{"formula": "KYMnO4", "sg": "Pbcm", "xc": "PBE+U", "energy of formation [eV/atom]": -2.62}
{"formula": "Li₂RhAl", "sg": "F-43m", "case": "+2.4% uniaxial strain along [110]", "xc": "PBEsol", "density of states within about 0.2 eV of the Fermi level [states/eV per atom]": 0.332, "mean Fermi velocity [10⁵ m/s]": 7.725, "energy relative to the unstrained cell [meV/atom]": 3.119, "uniaxial stress, positive in tension [GPa]": 2.971}